{"formula": "hydroxylated monoclinic HfO2(-111) surface (2.3 terminal OH/nm², 2.3 bridging OH/nm²)", "case": "Hf atom (in C7H12HfNO; bonded to O, N and 5 C, and to 2 O of the surface) of the adsorbed product of the step O-Hf(C5H5)(NMe2)2* + H2O → O-Hf(C5H5)(NMe2)(OH)* + HNMe2 (earlier: HfCp(NMe2)3 binds at O-H and loses NMe2 as HNMe2), coverage 0.76 per nm²", "xc": "PBEsol ΔSCF on r²SCAN+rVV10 geometries", "remark": "its lab check passed, but had no case like this; its calibration, in a metal, may not carry over; the product may have lower forms; less sure for a transition metal in a compound", "Hf 4f7/2 core-electron binding energy (CEBE) from the adsorbate-free substrate's vacuum level on a scale anchored to one measured line [eV]": 20.91}
{"formula": "formation of Mo(NH2)F4* and F* from Mo(NH2)F5* on the Mo/N-terminated β-Mo2N(001) slab", "xc": "rev-vdW-DF2", "remark": "this method puts whole depositions too far uphill", "reaction energy with each species adsorbed separately [eV]": -2.23}